Computed values

| formula | symmetry | method | result |
|---|---|---|---|
| RbLi2Cd2F7 | I4/mmm | r2SCAN + SOC | valence-band spin-splitting energy 0.00 meV; spin-splitting parameter α of the valence band 0.00 eV Å; SOC-induced conduction-band spin splitting 0.00 meV; conduction band spin splitting parameter α_c 0.00 eV Å |
| orthorhombic Ru6Nb5Sb | #71 | DFT-r2SCAN | antimony 5p occupation number per atom 3.2; barycentre of the filled part of the Sb 5p band referenced to the Fermi energy -5.14 eV |
| orthorhombic UGeTe4 | #36 | r2SCAN+rVV10 | uranium 6d occupation number per atom 2.7; uranium 5f occupation number per atom 2.9; centroid of the occupied U 5f PDOS (E_VBM = 0) -0.59 eV; germanium 4s occupation number per atom 1.6; centroid of the occupied Ge 4s PDOS (E_VBM = 0) -7.89 eV; germanium 4p occupation number per atom 2.3 |
| RbTlWS4 | P21/m | r2SCAN+rVV10 | density-of-states mass of conduction electrons 2.0 m_e; effective density of states in the conduction band at room temperature 7.1e+19 cm⁻³; gap to the next-higher conduction band 0.14 eV; effective mass (holes) 1.6 m_e; effective hole mass for density of states calculations 2.9 m_e; effective density of states in the valence band at room temperature 1.2e+20 cm⁻³ |
| monoclinic Pt2MgNa2O6 | #12 | DFT-HSE06 | calculated E_g^dir 4.00 eV; calculated SOC-corrected band gap 3.66 eV; calculated E_g^dir (with SOC) 3.86 eV |
| trigonal Ba3O2S | #164 | DFT-r2SCAN | m_e* 0.50 m_e |
| tetragonal NbTiZrHf | #99 | DFT-r2SCAN | density of states at the Fermi level 1.26 per eV per atom |
| rhombohedral Co2CeRbCl8 | #148 | r2SCAN+U+rVV10 | width of the fully spin-polarized energy window below the VBM 1.40 eV; CBM offset between the two spin channels 0.45 eV |